First-principles data

1. P substituting for Ni at the Si-terminated NiSi₂(111)/Ti-terminated TiN(111) coincidence interface, 1 solute per 0.88 nm², 7:12 surface unit cell match, twist angle 10.9°, TiN strain -2.8% and -2.8%: RPBE (remark: not checked against measurements; an idealized interface, with no sites tried inside the TiN) segregation energy from a substitutional site in bulk NiSi2 (negative if bound) (most stable site) -1.50 eV